Computed values

DFT-PBEsol predicts that a sheet of InGaS2 (remark: without LO-TO splitting) has a highest optical phonon frequency at Γ of 326 1/cm.